Relaxed structures from a DFT study of the reaction H2(g) + F* → H* + HF(g) (exchange with a surface group; the two bonds swap partners) at a surface Ge atom on F-covered Ge(001)-2×1

They can include metastable forms and reference structures, such as a clean host or a free molecule. Learned potentials proposed many of the starting structures, and made any amorphous part.

A slab (F16Ge112H32), relaxed in r2SCAN+rVV10 with the first 64 atoms held:
160
Lattice="16.001 0 0 0 16.001 0 0 0 30" pbc="T T F"
H 2 0.829 6
H 6 0.829 6
H 10.001 0.829 6
H 14.001 0.829 6
H 2 3.171 6
H 6 3.171 6
H 10.001 3.171 6
H 14.001 3.171 6
H 2 4.829 6
H 6 4.829 6
H 10.001 4.829 6
H 14.001 4.829 6
H 2 7.171 6
H 6 7.171 6
H 10.001 7.171 6
H 14.001 7.171 6
H 2 8.83 6
H 6 8.83 6
H 10.001 8.83 6
H 14.001 8.83 6
H 2 11.172 6
H 6 11.172 6
H 10.001 11.172 6
H 14.001 11.172 6
H 2 12.83 6
H 6 12.83 6
H 10.001 12.83 6
H 14.001 12.83 6
H 2 15.172 6
H 6 15.172 6
H 10.001 15.172 6
H 14.001 15.172 6
Ge 2 2 7
Ge 6 2 7
Ge 10.001 2 7
Ge 14.001 2 7
Ge 2 6 7
Ge 6 6 7
Ge 10.001 6 7
Ge 14.001 6 7
Ge 2 10.001 7
Ge 6 10.001 7
Ge 10.001 10.001 7
Ge 14.001 10.001 7
Ge 2 14.001 7
Ge 6 14.001 7
Ge 10.001 14.001 7
Ge 14.001 14.001 7
Ge 0 2 8.414
Ge 4 2 8.414
Ge 8.001 2 8.414
Ge 12.001 2 8.414
Ge 0 6 8.414
Ge 4 6 8.414
Ge 8.001 6 8.414
Ge 12.001 6 8.414
Ge 0 10.001 8.414
Ge 4 10.001 8.414
Ge 8.001 10.001 8.414
Ge 12.001 10.001 8.414
Ge 0 14.001 8.414
Ge 4 14.001 8.414
Ge 8.001 14.001 8.414
Ge 12.001 14.001 8.414
Ge 4.025 0 9.823
Ge 7.976 0 9.823
Ge 12.025 0 9.823
Ge 15.976 0 9.823
Ge 4.024 4 9.823
Ge 7.976 4.001 9.823
Ge 12.025 4 9.823
Ge 15.976 4 9.823
Ge 4.025 8 9.823
Ge 7.976 8.001 9.823
Ge 12.025 8 9.823
Ge 15.976 8.001 9.823
Ge 4.024 12.001 9.823
Ge 7.976 12.001 9.823
Ge 12.025 12 9.823
Ge 15.976 12.001 9.823
Ge 2 0 11.167
Ge 10 0 11.168
Ge 1.999 4 11.168
Ge 10 4 11.167
Ge 2 8 11.168
Ge 10.001 8.001 11.167
Ge 2 12.001 11.168
Ge 10.001 12.001 11.167
Ge 6 0 11.302
Ge 14.001 0 11.302
Ge 6 4 11.302
Ge 14.001 4 11.302
Ge 6 8.001 11.302
Ge 14.001 8 11.302
Ge 6 12.001 11.302
Ge 14.001 12 11.302
Ge 1.999 2 12.549
Ge 10 2 12.549
Ge 1.999 6 12.549
Ge 10 6 12.549
Ge 2 10.001 12.549
Ge 10.001 10.001 12.549
Ge 2 14.001 12.549
Ge 10 14.001 12.549
Ge 6 2 12.754
Ge 14 2 12.754
Ge 6 6.001 12.754
Ge 14 6 12.754
Ge 6 10.001 12.754
Ge 14.001 10 12.754
Ge 6 14.001 12.754
Ge 14.001 14 12.754
Ge 0.074 2 14.084
Ge 3.925 2 14.083
Ge 8.074 2 14.083
Ge 11.925 2 14.083
Ge 0.074 5.999 14.084
Ge 3.925 6 14.083
Ge 8.075 6 14.083
Ge 11.925 6 14.083
Ge 0.075 10 14.083
Ge 3.925 10.001 14.084
Ge 8.075 10.001 14.083
Ge 11.926 10 14.083
Ge 0.075 14 14.083
Ge 3.925 14.001 14.084
Ge 8.075 14.001 14.083
Ge 11.926 14.001 14.084
Ge 0.738 -0.001 15.321
Ge 3.261 0 15.322
Ge 8.739 0 15.321
Ge 11.262 0 15.321
Ge 0.738 3.999 15.322
Ge 3.261 4.001 15.322
Ge 8.739 4 15.322
Ge 11.262 4 15.321
Ge 0.738 8 15.321
Ge 3.261 8.001 15.321
Ge 8.739 8 15.321
Ge 11.262 8 15.322
Ge 0.738 12 15.322
Ge 3.262 12.001 15.323
Ge 8.739 12.001 15.321
Ge 11.262 12.001 15.322
F 0.122 0 16.941
F 3.878 0 16.941
F 8.124 0.001 16.941
F 11.877 -0.001 16.941
F 0.123 4 16.942
F 3.876 4.001 16.942
F 8.123 4.001 16.942
F 11.877 4 16.941
F 0.122 8 16.941
F 3.877 8.001 16.941
F 8.123 8.001 16.941
F 11.877 8 16.942
F 0.123 12.001 16.942
F 3.877 12.001 16.943
F 8.123 12.002 16.941
F 11.878 11.999 16.941

A slab (F16Ge112H34), relaxed in r2SCAN+rVV10 with the first 64 atoms held:
162
Lattice="16.001 0 0 0 16.001 0 0 0 30" pbc="T T F"
H 2 0.829 6
H 6 0.829 6
H 10.001 0.829 6
H 14.001 0.829 6
H 2 3.171 6
H 6 3.171 6
H 10.001 3.171 6
H 14.001 3.171 6
H 2 4.829 6
H 6 4.829 6
H 10.001 4.829 6
H 14.001 4.829 6
H 2 7.171 6
H 6 7.171 6
H 10.001 7.171 6
H 14.001 7.171 6
H 2 8.83 6
H 6 8.83 6
H 10.001 8.83 6
H 14.001 8.83 6
H 2 11.172 6
H 6 11.172 6
H 10.001 11.172 6
H 14.001 11.172 6
H 2 12.83 6
H 6 12.83 6
H 10.001 12.83 6
H 14.001 12.83 6
H 2 15.172 6
H 6 15.172 6
H 10.001 15.172 6
H 14.001 15.172 6
Ge 2 2 7
Ge 6 2 7
Ge 10.001 2 7
Ge 14.001 2 7
Ge 2 6 7
Ge 6 6 7
Ge 10.001 6 7
Ge 14.001 6 7
Ge 2 10.001 7
Ge 6 10.001 7
Ge 10.001 10.001 7
Ge 14.001 10.001 7
Ge 2 14.001 7
Ge 6 14.001 7
Ge 10.001 14.001 7
Ge 14.001 14.001 7
Ge 0 2 8.414
Ge 4 2 8.414
Ge 8.001 2 8.414
Ge 12.001 2 8.414
Ge 0 6 8.414
Ge 4 6 8.414
Ge 8.001 6 8.414
Ge 12.001 6 8.414
Ge 0 10.001 8.414
Ge 4 10.001 8.414
Ge 8.001 10.001 8.414
Ge 12.001 10.001 8.414
Ge 0 14.001 8.414
Ge 4 14.001 8.414
Ge 8.001 14.001 8.414
Ge 12.001 14.001 8.414
Ge 4.025 0 9.823
Ge 7.976 0 9.823
Ge 12.025 0 9.823
Ge 15.976 0 9.823
Ge 4.024 4 9.823
Ge 7.976 4.001 9.823
Ge 12.025 4 9.823
Ge 15.976 4 9.823
Ge 4.025 8 9.823
Ge 7.976 8.001 9.823
Ge 12.025 8 9.823
Ge 15.976 8.001 9.823
Ge 4.024 12.001 9.823
Ge 7.976 12.001 9.823
Ge 12.025 12 9.823
Ge 15.976 12.001 9.823
Ge 2 0 11.167
Ge 10 0 11.167
Ge 1.999 4 11.167
Ge 10 4 11.167
Ge 2 8 11.168
Ge 10 8.001 11.167
Ge 2 12.001 11.167
Ge 10 12.001 11.167
Ge 6 0 11.302
Ge 14.001 0 11.302
Ge 6 4 11.302
Ge 14.001 4 11.302
Ge 6 8.001 11.302
Ge 14.001 8 11.302
Ge 6 12.001 11.302
Ge 14.001 12 11.302
Ge 1.999 2 12.549
Ge 10 2 12.548
Ge 1.999 6 12.549
Ge 10 6 12.548
Ge 2 10.001 12.549
Ge 10.001 10.001 12.548
Ge 2 14.001 12.548
Ge 10 14.001 12.548
Ge 5.999 2 12.754
Ge 14 2 12.754
Ge 6 6.001 12.754
Ge 14 6 12.754
Ge 6 10.001 12.754
Ge 14.001 10 12.754
Ge 6 14.001 12.754
Ge 14.001 14.001 12.754
Ge 0.074 2 14.084
Ge 3.924 2 14.083
Ge 8.074 2 14.083
Ge 11.925 2 14.083
Ge 0.074 5.999 14.083
Ge 3.925 6 14.083
Ge 8.075 6 14.083
Ge 11.925 6 14.083
Ge 0.075 10 14.083
Ge 3.925 10.001 14.083
Ge 8.075 10.001 14.083
Ge 11.926 10 14.083
Ge 0.075 14 14.083
Ge 3.925 14.001 14.083
Ge 8.075 14.001 14.083
Ge 11.926 14.001 14.083
Ge 0.738 -0.001 15.321
Ge 3.261 0 15.321
Ge 8.739 0 15.32
Ge 11.261 0 15.321
Ge 0.737 3.999 15.322
Ge 3.261 4.001 15.321
Ge 8.738 4 15.321
Ge 11.262 4 15.321
Ge 0.738 8 15.321
Ge 3.261 8.001 15.32
Ge 8.739 8 15.32
Ge 11.262 8 15.321
Ge 0.738 12 15.321
Ge 3.261 12.001 15.322
Ge 8.739 12.001 15.32
Ge 11.262 12.001 15.321
F 0.122 0 16.941
F 3.877 0 16.941
F 8.124 0.001 16.941
F 11.877 -0.001 16.941
F 0.123 4 16.943
F 3.876 4.001 16.941
F 8.124 4.001 16.942
F 11.877 4 16.941
F 0.122 8 16.94
F 3.877 8 16.94
F 8.124 8.001 16.941
F 11.877 8 16.941
F 0.123 12.001 16.941
F 3.876 12.002 16.942
F 8.123 12.002 16.94
F 11.878 11.999 16.941
H 6.238 9.692 22.183
H 5.827 10.309 22.163

A slab (F16Ge112H34), relaxed in r2SCAN+rVV10 with the first 64 atoms held:
162
Lattice="16.001 0 0 0 16.001 0 0 0 30" pbc="T T F"
H 2 0.829 6
H 6 0.829 6
H 10.001 0.829 6
H 14.001 0.829 6
H 2 3.171 6
H 6 3.171 6
H 10.001 3.171 6
H 14.001 3.171 6
H 2 4.829 6
H 6 4.829 6
H 10.001 4.829 6
H 14.001 4.829 6
H 2 7.171 6
H 6 7.171 6
H 10.001 7.171 6
H 14.001 7.171 6
H 2 8.83 6
H 6 8.83 6
H 10.001 8.83 6
H 14.001 8.83 6
H 2 11.172 6
H 6 11.172 6
H 10.001 11.172 6
H 14.001 11.172 6
H 2 12.83 6
H 6 12.83 6
H 10.001 12.83 6
H 14.001 12.83 6
H 2 15.172 6
H 6 15.172 6
H 10.001 15.172 6
H 14.001 15.172 6
Ge 2 2 7
Ge 6 2 7
Ge 10.001 2 7
Ge 14.001 2 7
Ge 2 6 7
Ge 6 6 7
Ge 10.001 6 7
Ge 14.001 6 7
Ge 2 10.001 7
Ge 6 10.001 7
Ge 10.001 10.001 7
Ge 14.001 10.001 7
Ge 2 14.001 7
Ge 6 14.001 7
Ge 10.001 14.001 7
Ge 14.001 14.001 7
Ge 0 2 8.414
Ge 4 2 8.414
Ge 8.001 2 8.414
Ge 12.001 2 8.414
Ge 0 6 8.414
Ge 4 6 8.414
Ge 8.001 6 8.414
Ge 12.001 6 8.414
Ge 0 10.001 8.414
Ge 4 10.001 8.414
Ge 8.001 10.001 8.414
Ge 12.001 10.001 8.414
Ge 0 14.001 8.414
Ge 4 14.001 8.414
Ge 8.001 14.001 8.414
Ge 12.001 14.001 8.414
Ge 4.025 0 9.823
Ge 7.975 0.001 9.822
Ge 12.026 0 9.822
Ge 15.977 0 9.823
Ge 4.025 4 9.822
Ge 7.975 4 9.822
Ge 12.026 4 9.822
Ge 15.976 4 9.823
Ge 4.025 8.001 9.823
Ge 7.976 8.001 9.823
Ge 12.025 8.001 9.823
Ge 15.976 8.001 9.823
Ge 4.025 12 9.823
Ge 7.976 12 9.823
Ge 12.025 12 9.823
Ge 15.976 12.001 9.823
Ge 2 0 11.167
Ge 10 0.001 11.164
Ge 2 4 11.167
Ge 10.001 3.999 11.164
Ge 2 8.001 11.167
Ge 10.001 8.002 11.167
Ge 2 12.001 11.167
Ge 10 11.999 11.167
Ge 6 0 11.301
Ge 14.001 0 11.301
Ge 6 4 11.301
Ge 14.001 4 11.301
Ge 6.001 8.002 11.303
Ge 14 8.002 11.303
Ge 6.001 12 11.303
Ge 14 12 11.303
Ge 2 2 12.548
Ge 10 2 12.547
Ge 2 6 12.548
Ge 10.001 5.999 12.543
Ge 2 10.001 12.548
Ge 2 14.001 12.548
Ge 10 14.002 12.543
Ge 10.001 10.001 12.552
Ge 6 2 12.753
Ge 14.001 2 12.753
Ge 6 6 12.752
Ge 14.001 6 12.753
Ge 6.004 10.001 12.758
Ge 13.998 10.001 12.758
Ge 6 14.001 12.752
Ge 14.001 14.001 12.752
Ge 0.074 2 14.082
Ge 3.925 2.001 14.082
Ge 8.075 2 14.081
Ge 11.926 2 14.081
Ge 0.074 6 14.082
Ge 3.926 6.001 14.082
Ge 8.077 5.999 14.076
Ge 11.924 5.999 14.078
Ge 0.074 10 14.083
Ge 3.926 10.001 14.082
Ge 8.079 10.001 14.091
Ge 11.922 10.001 14.091
Ge 0.074 14 14.082
Ge 3.926 14.001 14.082
Ge 8.077 14.001 14.077
Ge 11.924 14.001 14.076
Ge 0.739 -0.001 15.319
Ge 3.261 0.001 15.319
Ge 8.74 -0.001 15.317
Ge 11.262 -0.001 15.316
Ge 0.739 4 15.319
Ge 3.261 4.001 15.319
Ge 8.739 4 15.317
Ge 11.261 4.001 15.318
Ge 0.739 8 15.32
Ge 3.261 8.001 15.32
Ge 8.736 7.993 15.324
Ge 11.261 7.995 15.323
Ge 0.739 12 15.32
Ge 3.261 12.001 15.32
Ge 8.739 12.007 15.324
Ge 11.265 12.008 15.326
F 0.125 0 16.94
F 3.875 0.001 16.94
F 0.124 4 16.94
F 3.875 4 16.94
F 8.124 4.003 16.937
F 11.877 4.003 16.938
F 0.124 8 16.94
F 3.876 8.002 16.941
F 8.078 7.962 16.928
F 11.911 7.974 16.932
F 0.125 11.999 16.941
F 3.877 12 16.94
F 8.091 12.03 16.933
F 11.92 12.04 16.931
F 8.124 15.996 16.937
F 11.878 15.997 16.936
H 10.363 9.918 17.741
H 9.633 10.074 17.733

A slab (F15Ge112H33), relaxed in r2SCAN+rVV10 with the first 64 atoms held:
160
Lattice="16.001 0 0 0 16.001 0 0 0 30" pbc="T T F"
H 2 0.829 6
H 6 0.829 6
H 10.001 0.829 6
H 14.001 0.829 6
H 2 3.171 6
H 6 3.171 6
H 10.001 3.171 6
H 14.001 3.171 6
H 2 4.829 6
H 6 4.829 6
H 10.001 4.829 6
H 14.001 4.829 6
H 2 7.171 6
H 6 7.171 6
H 10.001 7.171 6
H 14.001 7.171 6
H 2 8.83 6
H 6 8.83 6
H 10.001 8.83 6
H 14.001 8.83 6
H 2 11.172 6
H 6 11.172 6
H 10.001 11.172 6
H 14.001 11.172 6
H 2 12.83 6
H 6 12.83 6
H 10.001 12.83 6
H 14.001 12.83 6
H 2 15.172 6
H 6 15.172 6
H 10.001 15.172 6
H 14.001 15.172 6
Ge 2 2 7
Ge 6 2 7
Ge 10.001 2 7
Ge 14.001 2 7
Ge 2 6 7
Ge 6 6 7
Ge 10.001 6 7
Ge 14.001 6 7
Ge 2 10.001 7
Ge 6 10.001 7
Ge 10.001 10.001 7
Ge 14.001 10.001 7
Ge 2 14.001 7
Ge 6 14.001 7
Ge 10.001 14.001 7
Ge 14.001 14.001 7
Ge 0 2 8.414
Ge 4 2 8.414
Ge 8.001 2 8.414
Ge 12.001 2 8.414
Ge 0 6 8.414
Ge 4 6 8.414
Ge 8.001 6 8.414
Ge 12.001 6 8.414
Ge 0 10.001 8.414
Ge 4 10.001 8.414
Ge 8.001 10.001 8.414
Ge 12.001 10.001 8.414
Ge 0 14.001 8.414
Ge 4 14.001 8.414
Ge 8.001 14.001 8.414
Ge 12.001 14.001 8.414
Ge 4.025 0 9.823
Ge 7.976 0 9.823
Ge 12.023 0 9.824
Ge 15.976 0 9.823
Ge 4.027 4.001 9.825
Ge 7.976 4 9.821
Ge 12.026 3.999 9.823
Ge 15.975 4.001 9.824
Ge 4.025 8 9.821
Ge 7.976 8.001 9.821
Ge 12.026 8 9.82
Ge 15.976 8.001 9.822
Ge 4.028 12 9.825
Ge 7.976 12.002 9.821
Ge 12.025 12.001 9.823
Ge 15.975 12.001 9.824
Ge 2 0 11.167
Ge 9.998 0 11.17
Ge 2 4 11.166
Ge 10 3.998 11.164
Ge 2 8 11.164
Ge 10.002 8.001 11.161
Ge 2 12.002 11.166
Ge 10 12.003 11.165
Ge 6 0 11.301
Ge 14 0 11.302
Ge 6.005 4.004 11.305
Ge 13.999 4.003 11.305
Ge 6 8.001 11.299
Ge 14 8 11.3
Ge 6.005 11.997 11.306
Ge 13.999 11.998 11.305
Ge 1.999 2 12.547
Ge 1.998 6.001 12.546
Ge 10.001 5.999 12.537
Ge 1.998 10 12.544
Ge 10 10.002 12.538
Ge 2 14.001 12.549
Ge 9.998 14 12.55
Ge 9.998 2.001 12.55
Ge 6.001 2 12.752
Ge 13.999 2 12.754
Ge 6.012 6.007 12.757
Ge 13.995 6.005 12.757
Ge 6.011 9.995 12.757
Ge 13.995 9.995 12.757
Ge 6.001 14.001 12.753
Ge 13.999 14 12.754
Ge 0.074 2 14.082
Ge 3.926 2 14.08
Ge 8.072 2.004 14.087
Ge 11.925 2.002 14.084
Ge 0.073 6.001 14.083
Ge 3.929 6 14.075
Ge 8.094 6.036 14.08
Ge 11.914 6.008 14.08
Ge 0.074 9.999 14.082
Ge 3.928 10.001 14.073
Ge 8.093 9.966 14.081
Ge 11.914 9.993 14.08
Ge 0.074 14 14.082
Ge 3.927 14 14.082
Ge 8.073 13.997 14.086
Ge 11.924 13.999 14.084
Ge 0.739 -0.001 15.319
Ge 3.261 0 15.318
Ge 8.739 0 15.32
Ge 11.261 0 15.319
Ge 0.74 4 15.319
Ge 3.263 4.002 15.315
Ge 8.733 4.019 15.306
Ge 11.255 4.005 15.314
Ge 0.743 8 15.321
Ge 3.265 8.001 15.309
Ge 11.207 8.001 15.313
Ge 0.74 11.999 15.319
Ge 3.264 11.998 15.316
Ge 8.732 11.982 15.307
Ge 11.254 11.996 15.314
Ge 8.705 8 15.391
H 8.183 7.999 16.826
F 0.127 0.001 16.941
F 3.876 0.001 16.94
F 8.128 0 16.943
F 11.872 0 16.941
F 0.132 4.001 16.943
F 3.879 4.008 16.937
F 8.127 4.049 16.934
F 11.861 4.011 16.939
F 0.135 8.001 16.944
F 3.911 8.004 16.922
F 11.836 8.001 16.933
F 0.132 11.999 16.942
F 3.881 11.988 16.937
F 8.127 11.957 16.935
F 11.86 11.99 16.939
